Computed values

an N vacancy with added 2 H near the interface of pseudomorphic Al0.25Ga0.75N on GaN(0001) (1.6 Å into the GaN from interface 1, the Ga face, (0001), of GaN against Al0.25Ga0.75N) was studied in DFT-r2SCAN (remark: one site in one model; not checked against measurements), where its binding energy of 2 H relative to free atoms (positive = bound), in charge state +1 before and after equals 4.41 eV, its binding energy of 2 H relative to free atoms (positive = bound), in charge state 0 before and after equals 4.08 eV, its binding energy of 2 H relative to free atoms (positive = bound), in charge state -1 before and after equals 4.09 eV, its Eb relative to 2 isolated H atoms (Eb > 0 if bound), EF at midgap of GaN equals 4.41 eV and its energy gained on binding 2 isolated hydrogen atoms, Fermi level at the CBM of GaN equals 4.41 eV. Within DFT-HSE06, V_O + 2 H near the amorphous HfO₂/amorphous SiO₂ interface, model 2 (0.3 angstroms inside the HfO₂ (amorphous) from interface 1) (remark: one site in one model; not checked against measurements) is found to have a binding energy of 2 H relative to free atoms (positive = bound), in charge state +1 before and after of 4.33 eV, a binding energy of 2 H relative to free atoms (positive = bound), in charge state 0 before and after of 5.18 eV and an E_bind(2 H) referenced to free atoms, positive for binding, at EF = EC of a-HfO₂ of 5.18 eV. Within DFT-r2SCAN, V_O–2H complex near the interface of a-Al₂O₃ on a-SiO₂ (2.6 angstroms inside the Al₂O₃ (amorphous) from interface 1) (remark: one site in one model; a nearby site is lower; a lower state of another sort isn't counted; a lower structure may be missing; the passivant doesn't stay bonded at the defect; an unsure charge correction; not checked against measurements) is found to have a binding energy of 2 H relative to free atoms (positive = bound), with the Fermi level at the valence band maximum of amorphous Al₂O₃ of 7.49 eV. an O vacancy with 2 H atoms added near the interface between orthorhombic Hf₀.₅Zr₀.₅O₂(100) and amorphous SiO₂ (orthorhombic Hf₀.₅Zr₀.₅O₂ side, distance to interface 1 = 5.9 Å) was studied in DFT-r2SCAN (remark: one site in one model; the passivant doesn't stay bonded at the defect; not checked against measurements), where its binding energy (positive if bound) relative to 2 free H atoms (Fermi level at the VBM of orthorhombic Hf0.5Zr0.5O2) equals 8.39 eV. Within HISS, a normal Ge–Ge bond carrying 2 additional H atoms close to the interface of GeO₂ on Ge(001) (distance from interface 1 into the Ge: 1.1 Å) (remark: one site in one model; the passivant doesn't stay bonded at the defect; its depth differs with its charge; not checked against measurements) is found to have an Eb(2 H), free-atom reference, positive if bound, EF at EV(Ge) of 4.63 eV. Within DFT-HSE06, the V_N + 2H defect close to the interface of Si₃N₄ on the polar faces of Al₀.₂₅Ga₀.₇₅N (1.4 Å into Al₀.₂₅Ga₀.₇₅N from its metal-face (0001) plane, which forms interface 1 with Si₃N₄) (remark: one site in one model; its depth differs with its charge; not checked against measurements) is found to have a binding energy of 2 H relative to free atoms (positive = bound), in charge state +1 before and after of 4.20 eV and a binding energy of 2 H relative to free atoms (positive = bound), in charge state 0 before and after of 3.78 eV. a (V_As + 2H) defect near the Al₂O₃/In₀.₅Ga₀.₅As(001) interface with cation termination of the In₀.₅Ga₀.₅As (2.0 Å inside In₀.₅Ga₀.₅As from interface 1, the cation-terminated top In₀.₅Ga₀.₅As (001) surface capped by Al₂O₃) was studied in DFT-HSE06 (remark: one site in one model; includes a wider rearrangement of the stack; the passivant doesn't stay bonded at the defect; its depth differs with its charge; not checked against measurements), where its binding energy w.r.t. 2 gas-phase H atoms (positive when bound), Fermi level at the valence band edge of In₀.₅Ga₀.₅As equals 4.75 eV. an O vacancy with added 2 H near the interface of Hf0.5Zr0.5O2/SiO2 on Si(001) (0.1 Å into the amorphous SiO2 from interface 2, the first interface of SiO2 with Hf0.5Zr0.5O2) was studied in DFT-r2SCAN (remark: one site in one model; not checked against measurements), where its binding energy of 2 H relative to free atoms (positive = bound), in charge state +2 before and after equals 4.85 eV, its binding energy of 2 H relative to free atoms (positive = bound), in charge state 0 before and after equals 6.21 eV, its Eb(2 H), free-atom reference, positive if bound, EF at EV(Si) equals 4.85 eV, its energy to remove 2 H atoms to the free-atom limit, Fermi level at the Si midgap equals 5.56 eV and its binding energy relative to 2 free H atoms (positive if bound), Fermi level at the CBM of Si equals 6.21 eV. Within HSE06+D3(BJ), a V_S–2H complex near the a-HfO₂/monolayer WS₂ interface (1.5 Å from interface 1 in monolayer WS₂) (remark: one site in one model; the passivant doesn't stay bonded at the defect; its depth differs with its charge; not checked against measurements) is found to have a binding energy (positive if bound) relative to 2 free H atoms (Fermi level at the VBM of monolayer WS2) of 8.56 eV and a binding energy (positive if bound) relative to 2 free H atoms (Fermi level at mid-gap of monolayer WS2) of 6.49 eV. Within HISS, V_O–2H complex near the interface of a-ZrO₂ on a-Al₂O₃ (0.1 angstroms inside the Al₂O₃ (amorphous) from interface 1) (remark: one site in one model; a nearby site is lower; a lower state of another sort isn't counted; not checked against measurements) is found to have a binding energy of 2 H relative to free atoms (positive = bound), in charge state 0 before and after of 6.40 eV. Within HISS, an O vacancy with added 2 H near the interface of La-doped HfO2/SiO2 on Si(001) (first SiO₂/HfO₂ interface (no. 2), 0.2 Å into the amorphous HfO₂) (remark: one site in one model; not checked against measurements) is found to have a binding energy of 2 H relative to free atoms (positive = bound), in charge state +1 before and after of 4.35 eV and a binding energy of 2 H relative to free atoms (positive = bound), in charge state 0 before and after of 5.44 eV. Within DFT-HSE06, the oxygen-vacancy complex with 2 hydrogen atoms near the interface of SiO₂-capped 4H-SiC(112̄0) (0.6 angstroms inside the SiO₂ (amorphous) from interface 1) (remark: one site in one model; the passivant doesn't stay bonded at the defect; not checked against measurements) is found to have a binding energy of 2 H relative to free atoms (positive = bound), in charge state 0 before and after of 5.81 eV, a binding energy (positive if bound) relative to 2 free H atoms (Fermi level at mid-gap of 4H-SiC) of 5.81 eV and a binding energy (positive if bound) relative to 2 free H atoms (Fermi level at the CBM of 4H-SiC) of 5.81 eV.